{"formula": "Ru(C2H5)Cp(CO)2 adsorbed on Ru(10-15) precovered with 8.9 CO per nm²", "case": "1.69 nm² cell", "xc": "rev-vdW-DF2", "remark": "this method missed its lab check on clean surfaces; it binds differently on the clean surface", "E_ads − E_ads(clean surface), positive if weaker [eV]": 1.14}
{"formula": "O adatom on acetylacetonate-covered Rh(211) (1.7 ligands nm⁻²)", "case": "1.78 nm² cell, acac: acetylacetonate", "xc": "RPBE//rev-vdW-DF2", "remark": "the same calculation in rev-vdW-DF2 missed its lab check on clean surfaces; the clean surface's cell may differ in width", "E_ads − E_ads(clean surface), positive if weaker [eV]": -0.01}
{"formula": "CH2CH2OH adsorbed on Ir(111) precovered with 1.9 hfac per nm²", "case": "1.61 nm² cell, hfac: hexafluoroacetylacetonate", "xc": "r2SCAN+rVV10//rev-vdW-DF2", "remark": "the same calculation in rev-vdW-DF2 missed its lab check on clean surfaces; the clean surface's cell may differ in width", "E_ads − E_ads(clean surface), positive if weaker [eV]": -0.28}